| crystal | space group | functional | interband part of Im ε(ω) at a photon energy of 3 eV | interband part of Im ε(ω) at a photon energy of 5 eV |
|---|---|---|---|---|
| orthorhombic SrRhGa₂ | Pnma, #62 | r2SCAN | 13 | 6.1 |
| Zr2Al | Cmcm | r2SCAN | 15 | 8.0 |